Compound	System	Theory	Remark	Principal ²⁷Al hyperfine value (smallest in size) [MHz]	Principal ²⁷Al hyperfine value (middle in size) [MHz]	Principal ²⁷Al hyperfine value (largest in size) [MHz]
α-aluminium oxide	F-on-O substitution paired with a Mg-on-Al substitution, charge +1, spin 1/2, about C1 symmetry, nucleus: Al with 6 O at 1.82 to 2.08 Å, 2.08 Å from the atom with the most spin	HSE	HSE06, which gave the structure, may spread the hole too far; the isotropic part lacks core polarization	-7.60	-10.1	-10.5